Relaxed structures from a DFT study of N on O's site near the interface of amorphous HfO2 on amorphous InGaZn4O7

They can include metastable forms and reference structures, such as a clean host or a free molecule. Learned potentials proposed many of the starting structures, and made any amorphous part.

A periodic cell (Ga22Hf80In22NO313Zn88, charge -1), relaxed in HSE06:
526
Lattice="11 11 0 -11 11 0 0 0 26.5684" pbc="T T T"
O -6.607 8.598 0.109
O 4.385 8.601 0.12
O -0.053 7.1 0.536
O -0.054 18.099 0.543
O 2.942 6.464 0.639
O 2.949 17.462 0.642
In 1.476 2.499 0.833
O -4.223 8.949 0.894
O 6.763 8.945 0.918
O -1.279 9.478 0.872
In 1.475 13.497 0.854
O -1.292 20.481 0.878
Zn 0.152 21.773 1.04
Zn -3.651 7.079 1.092
Zn 0.158 10.774 1.054
Zn -3.657 18.082 1.105
O -4.837 5.529 1.305
O -4.825 16.523 1.305
O 1.278 4.455 1.441
Zn -8.138 8.357 1.413
O 1.88 9.962 1.426
Zn -5.077 12.76 1.4
Zn 5.891 12.773 1.427
Zn 2.87 8.352 1.466
O -9.137 9.952 1.46
O -5.837 10.953 1.497
O 5.16 10.958 1.51
O 1.287 15.463 1.461
In -3.006 10.479 1.565
In 7.972 10.485 1.57
O -0.134 1.564 2.003
Zn 4.433 6.028 1.958
O -0.124 12.567 2.022
Zn 4.418 17.01 1.962
Zn -7.675 11.046 2.148
Zn -0.789 7.896 2.203
Zn 3.318 11.052 2.17
Zn -0.833 18.903 2.18
O -3.162 12.402 2.275
O 7.817 12.413 2.269
O -8.366 12.845 2.441
Zn -5.459 9.137 2.483
Zn 5.527 9.121 2.512
O 2.626 12.859 2.478
O -5.571 14.177 2.583
O 5.384 14.219 2.576
Ga -1.699 2.34 2.748
O -2.11 4.097 2.662
Zn -4.089 4.348 2.692
O -2.561 7.215 2.75
O -2.101 15.1 2.689
Zn -4.082 15.346 2.695
Ga -1.69 13.339 2.766
O -2.569 18.221 2.782
O -6.771 7.803 2.851
O 4.227 7.783 2.874
Zn 1.474 5.169 3.184
Zn 1.475 16.161 3.208
O 3.466 5.376 3.547
O 0.118 6.505 3.635
O -3.957 9.937 3.562
O 7.041 9.939 3.574
O 3.455 16.42 3.612
Zn 0.988 1.818 3.695
Zn 0.989 12.834 3.735
In -7.26 14.2 3.698
In 3.738 14.199 3.743
O 0.115 17.491 3.663
O -0.748 9.149 3.913
O -0.742 20.152 3.92
O -7.018 10.57 4.01
O 3.96 10.579 4.023
In -1.949 5.681 4.101
In -1.958 16.682 4.125
O 1.722 3.494 4.385
Zn -2.776 8.625 4.366
Zn 8.202 8.649 4.419
Zn -5.219 11.217 4.394
Zn 5.758 11.181 4.426
O 1.73 14.528 4.434
O -1.048 1.85 4.483
O 2.183 8.34 4.523
O -1.035 12.867 4.499
O -3.91 4.853 4.604
Ga 3.561 6.974 4.64
O -3.915 15.878 4.61
Ga 3.632 18.06 4.572
O 2.187 19.341 4.59
Zn -0.856 10.914 4.723
Zn 10.125 10.922 4.72
Ga 0.4 18.935 4.78
Ga 0.397 7.914 4.85
O -5.991 13.08 5.034
O 5.015 13.071 5.049
O -9.727 11.29 5.089
O 1.274 11.305 5.107
Ga -8.265 10.023 5.173
Ga 2.71 9.99 5.173
Zn -4.647 14.376 5.495
Zn 6.366 14.358 5.5
O -2.746 7.163 5.626
O -5.956 7.392 5.689
O 5.031 7.39 5.689
O -2.722 18.178 5.668
O -0.952 4.909 5.813
Zn 1.051 4.661 5.854
Zn 1.045 15.666 5.923
O -0.958 15.947 5.863
Zn -1.437 3.036 6.077
O 2.456 5.995 6.094
Zn -4.463 6.148 6.056
O 8.889 10.414 6.116
O -2.091 10.484 6.14
Zn -1.43 14.044 6.095
Zn -4.493 17.162 6.057
O 2.356 17.076 6.295
O 5.991 10.83 6.408
O -4.995 10.869 6.387
Ga 1.188 1.338 6.639
O 0.071 18.931 6.581
N 0.131 7.901 6.675
Zn -5.642 8.991 6.741
Ga 1.197 12.32 6.677
O -3.239 13.448 6.749
O 7.77 13.408 6.735
Zn 5.263 8.946 6.835
Zn -6.332 12.332 6.771
Zn 4.676 12.304 6.787
O 0.471 2.981 6.911
O -7.709 9.505 6.888
O 3.253 9.533 6.911
Ga 7.666 11.497 6.947
O 0.46 13.967 6.932
O -5.624 15.53 6.894
O 5.375 15.538 6.892
Ga -3.324 11.537 6.959
In -1.468 6.575 7.268
Zn -0.807 9.515 7.288
In -1.544 17.557 7.325
Zn 3.712 5.349 7.433
O -8.149 12.126 7.401
O 2.867 12.157 7.438
Zn -0.833 20.565 7.366
Zn 3.714 16.314 7.486
Zn 1.866 7.697 7.626
Zn 1.971 18.649 7.567
O 0.123 0.285 7.713
O 0.191 11.236 7.769
O -3.327 5.54 7.979
O -3.36 16.546 8.012
O 6.241 8.334 8.43
O -4.684 8.366 8.353
In -4.412 14.694 8.426
In 6.605 14.691 8.421
Ga -8.338 10.466 8.474
Ga 2.666 10.482 8.52
O -5.781 13.071 8.506
O 5.27 13.051 8.509
Zn 0.625 3.886 8.704
O 3.425 6.895 8.732
Zn 0.653 14.894 8.719
O -0.31 16.584 8.733
O -1.634 19.398 8.75
O -0.354 5.538 8.761
O -1.704 8.453 8.79
O -3.345 11.311 8.769
O 7.701 11.257 8.755
O 2.585 4.162 8.912
O 2.62 15.171 8.904
O 3.484 17.912 8.86
O 1.461 20.094 8.854
O 1.57 9.105 9.087
Zn -7.693 13.382 9.208
Zn 3.344 13.383 9.214
Ga 0.258 0.928 9.44
Zn -6.375 8.371 9.457
Ga 0.272 11.932 9.476
In -4.218 6.499 9.576
O -6.81 10.272 9.606
O 4.214 10.28 9.641
Zn 5.759 11.55 9.62
Zn -5.274 11.58 9.607
In -4.269 17.514 9.609
Zn 4.515 8.323 9.663
O -0.326 2.588 9.812
In -3.346 9.394 9.825
In 7.683 9.357 9.83
O -8.945 11.792 9.832
O -0.304 13.607 9.817
O 2.072 11.843 9.866
O 5.38 15.943 10.025
O -5.662 15.969 10.054
In -0.18 8.953 10.22
In -0.088 19.947 10.28
In 3.28 5.574 10.399
O -0.895 10.921 10.41
O 10.132 10.895 10.394
Zn 8.289 12.382 10.418
O -3.656 14.155 10.413
O 7.393 14.151 10.403
In 3.325 16.527 10.448
Ga -0.74 5.933 10.471
Zn -2.753 12.379 10.451
Ga -0.72 16.941 10.461
O -4.935 8.004 10.844
O -2.578 6.136 10.906
O 6.222 8.063 10.935
O -2.565 17.134 10.87
O 0.426 7.191 11.107
O -4.136 11.034 11.104
O 6.945 11.035 11.106
O -6.951 13.141 11.056
O 4.096 13.149 11.054
O 0.527 18.146 11.064
Zn -5.456 14.408 11.36
Zn 5.592 14.394 11.353
O 3.719 7.366 11.548
O -2.114 8.928 11.525
In -7.656 11.011 11.54
In 3.344 11.047 11.547
O -2.023 19.887 11.493
Zn -2.561 4.287 11.644
Zn -2.578 15.295 11.63
O -0.542 4.577 11.728
O -0.576 15.584 11.718
Zn -0.239 2.643 11.766
Zn -0.234 13.657 11.771
O -9.383 9.843 11.952
O 1.609 9.97 12.045
O 2.415 4.75 12.143
Zn 1.998 8.095 12.067
O 2.311 15.643 12.077
O 3.715 17.932 12.076
Zn 9.43 10.644 12.243
Zn 2.055 18.984 12.159
Zn -1.537 10.656 12.261
O -1.922 12.634 12.3
O 9.092 12.627 12.31
Zn 2.738 2.74 12.39
Zn 2.756 13.718 12.412
Ga -5.817 7.964 12.545
Zn -2.743 18.414 12.514
Zn -2.685 7.413 12.554
Ga 5.158 8.041 12.569
O -6.284 9.742 12.587
O 4.75 9.846 12.635
O 1.036 1.877 12.964
Zn -4.628 10.8 12.954
Zn 6.419 10.844 12.951
O 1.017 12.925 13.003
Zn 0.574 5.527 13.068
Zn 0.576 16.468 13.061
O -5.856 15.017 13.2
O 5.16 15.051 13.168
O 6.497 7.033 13.411
O -4.454 7.062 13.426
O -7.246 11.94 13.465
O 3.707 12.028 13.47
O -2.801 4.136 13.57
O -2.816 15.124 13.559
Zn 3.498 16.16 13.617
O 1.468 7.198 13.711
Zn -9.941 10.875 13.69
Zn 1.062 10.932 13.733
Zn 3.483 4.999 13.8
O -4.45 12.628 13.819
O 6.561 12.66 13.806
O 1.383 18.15 13.771
O -1.417 6.691 13.881
O -0.79 10.009 13.903
Ga -2.73 13.297 13.868
Ga 8.289 13.308 13.876
O -1.494 17.698 13.884
O -0.795 21.002 13.889
Zn -4.498 5.119 13.981
Zn -4.505 16.105 13.968
Zn -0.223 8.161 14.298
O -3.844 9.619 14.314
O 7.18 9.598 14.275
Zn -0.273 19.136 14.318
O 2.933 3.164 14.413
O 2.964 14.272 14.429
O -0.054 4.313 14.636
O 4.492 8.172 14.633
Zn -6.916 10.262 14.611
Zn 4.072 10.325 14.59
O -0.063 15.319 14.649
Hf -6.189 13.221 14.701
Hf 4.816 13.287 14.676
O -6.486 8.228 14.757
O -8.812 9.747 14.905
Hf 1.096 2.695 14.99
O 2.212 9.785 14.955
Hf 1.146 13.747 14.996
O -1.705 12.549 15.192
O 9.329 12.571 15.198
Hf -1.73 16.289 15.34
Hf -1.71 5.29 15.35
Hf 2.577 7.746 15.403
Hf -2.254 10.344 15.39
Hf 8.742 10.34 15.379
O 3.109 16.795 15.443
Hf 2.567 18.741 15.421
O 3.048 5.77 15.511
Hf -4.493 7.874 15.531
Hf 6.504 7.859 15.502
O -3.723 5.928 15.616
O -10.038 11.857 15.588
O 0.972 11.912 15.621
O -3.745 16.911 15.609
O -6.224 11.693 16.041
O 4.774 11.732 16.011
O 5.12 14.812 16.04
O 0.637 7.945 16.118
O -2.521 8.368 16.119
O -5.942 14.782 16.053
O -2.544 19.366 16.116
O -2.796 3.794 16.244
O -2.814 14.786 16.233
O 0.629 18.972 16.152
O 7.535 11.489 16.533
O -0.737 10.017 16.628
O -3.45 11.47 16.581
O -0.769 21.013 16.638
O 1.805 3.309 16.806
O 1.837 14.351 16.831
Hf -9.705 10.281 16.866
Hf 1.316 10.306 16.876
O -5.618 6.571 17.024
O 5.383 6.588 17.005
O -5.118 9.106 17.032
O 5.832 9.129 16.952
O -1.175 6.043 17.139
Hf 3.397 15.661 17.114
O -1.193 17.044 17.13
Hf 3.357 4.625 17.184
O -8.114 8.769 17.203
O 2.895 8.751 17.2
Hf -2.26 13.093 17.22
Hf 8.729 13.092 17.23
Hf -4.401 4.735 17.378
Hf -4.415 15.717 17.369
Hf -0.892 8.053 17.454
Hf -0.915 19.046 17.466
Hf -5.146 11.072 17.686
Hf 5.844 11.088 17.65
O -0.753 14.522 18.049
O -0.756 3.52 18.064
O -9.072 11.702 18.074
O 1.95 11.721 18.09
Hf -6.53 7.931 18.188
Hf 4.479 7.932 18.179
O -0.856 1.044 18.298
O -0.858 12.043 18.308
O -3.766 13.846 18.321
O 7.235 13.873 18.329
O 2.978 17.229 18.33
O 2.996 6.231 18.373
Hf 0.894 2.303 18.515
Hf 0.904 13.319 18.521
O -6.113 15.26 18.515
O 4.881 15.266 18.499
O 0.349 9.385 18.634
O 0.312 20.396 18.648
O -3.332 16.794 18.737
O -3.317 5.828 18.754
O -2.232 8.658 18.923
O -2.266 19.663 18.917
O -6.282 9.881 18.972
O 4.747 9.883 18.956
O -3.524 11.26 19.041
O 7.492 11.294 18.993
O 2.325 3.801 19.192
Hf -1.443 5.108 19.194
O -5.913 12.48 19.222
O 5.082 12.488 19.202
O 2.307 14.796 19.24
Hf -1.46 16.097 19.187
O 0.308 6.851 19.344
O 0.299 17.86 19.337
Hf -1.649 10.604 19.573
Hf 9.352 10.603 19.564
O -5.373 7.423 19.832
O 5.63 7.433 19.838
Hf 1.842 5.669 20.108
Hf -6.816 14.216 20.101
Hf 4.177 14.225 20.083
Hf 1.839 16.673 20.089
Hf -3.34 7.675 20.285
Hf 7.654 7.693 20.307
Hf -3.803 12.971 20.32
Hf 7.197 12.981 20.312
O -2.356 3.629 20.375
Hf 1.06 8.756 20.372
O -2.354 14.615 20.365
Hf 1.056 19.76 20.373
O 0.623 1.992 20.516
Hf 4.349 10.964 20.547
O 0.623 12.989 20.521
O -8.614 10.302 20.574
O 2.393 10.296 20.568
Hf -6.654 10.957 20.567
O 2.741 18.564 20.638
O -0.059 4.662 20.727
O 2.732 7.556 20.676
O -0.069 15.669 20.724
O 8.973 12.115 20.838
O -2.016 6.395 20.932
O -2.027 12.109 20.853
O -2.03 17.392 20.925
O -0.131 10.325 21.049
O -5.107 14.401 21.11
O 5.887 14.403 21.105
O -0.135 21.33 21.051
O 3.554 4.958 21.205
O -7.678 12.655 21.18
O 3.326 12.653 21.178
O 3.569 15.992 21.19
O -2.654 9.501 21.287
O 8.347 9.507 21.281
O -4.853 11.507 21.44
O 6.152 11.507 21.417
Hf -0.999 2.727 21.565
Hf -0.996 13.724 21.569
Hf -6.312 7.366 21.668
Hf 4.687 7.381 21.679
Hf -9.431 11.706 21.84
Hf 1.576 11.7 21.84
O -6.29 9.426 21.894
O 4.705 9.441 21.89
O -4.293 7.965 22.149
O -0.047 7.97 22.061
O -0.054 18.97 22.059
O 6.703 7.986 22.166
O 1.393 5.912 22.321
O 1.393 16.923 22.309
Hf -0.786 5.884 22.47
Hf -0.787 16.881 22.457
O -5.26 5.87 22.64
O 5.749 5.878 22.631
Hf -4.401 10.019 22.707
Hf 6.58 10.04 22.722
O -3.155 13.526 22.662
O 7.843 13.52 22.659
Hf -1.115 9.843 22.849
Hf -1.119 20.851 22.849
O -0.17 1.139 22.941
O -0.161 12.15 22.938
O 1.716 3.222 22.953
O -9.392 9.709 23.005
O 1.611 9.717 23.01
O 1.738 14.248 22.975
Hf -4.465 15.06 22.97
Hf 6.537 15.055 22.965
Hf 2.933 4.646 23.148
Hf 2.955 15.675 23.137
O -0.712 3.93 23.189
O -0.704 14.933 23.187
O -2.731 5.475 23.427
O 3.568 7.268 23.366
Hf 1.541 7.697 23.448
O -2.729 16.48 23.433
O 3.558 18.252 23.356
Hf 1.53 18.694 23.451
O -2.718 10.87 23.555
O 8.278 10.875 23.551
O -6.386 14.47 23.625
O 4.617 14.474 23.628
O -2.166 8.254 23.779
O -8.637 11.967 23.775
O 2.349 11.98 23.786
O -2.167 19.259 23.784
Hf -3.893 7.063 24.089
Hf -3.896 18.07 24.096
O -5.271 11.581 24.23
O 5.728 11.582 24.216
Hf 0.526 2.451 24.487
O -0.043 6.715 24.464
O -4.938 8.878 24.488
O 6.057 8.883 24.499
Hf 0.54 13.453 24.49
O -0.044 17.713 24.468
Hf -3.248 12.491 24.643
Hf 7.745 12.489 24.649
O -0.229 9.661 24.742
O -0.226 20.662 24.743
Hf -6.94 12.863 24.845
Hf 4.053 12.871 24.847
Zn -1.869 4.124 24.886
O 2.452 5.662 24.851
Zn -1.864 15.123 24.88
O 2.452 16.66 24.857
Hf -9.163 10.416 24.996
Hf 1.834 10.417 25.011
O -3.825 14.562 24.957
O 7.177 14.562 24.956
O -1.468 2.085 25.101
O -1.463 13.09 25.093
O -5.407 6.104 25.244
O 5.592 6.107 25.245
O 2.142 8.396 25.264
O 2.147 19.396 25.265
Hf -7.098 7.141 25.461
Hf 3.897 7.146 25.472
O 2.392 2.89 25.573
Hf -1.152 8.085 25.645
O 2.398 13.887 25.602
Hf -1.152 19.085 25.64
O -0.019 4.096 25.714
O -7.335 11.007 25.744
O 3.669 11.011 25.738
O -0.016 15.095 25.725
O -2.809 6.979 25.894
O -2.813 17.99 25.905
O 0.815 0.871 26.037
O 0.811 11.875 26.044
Hf -5.438 10.166 26.052
Hf 5.553 10.164 26.067
O -3.716 11.372 26.307
O 7.285 11.353 26.298
Zn -5.099 15.386 26.254
Zn 5.903 15.384 26.254
Hf 1.085 5.63 26.39
O -5.894 13.585 26.362
O 5.119 13.577 26.36
Hf 1.086 16.625 26.397
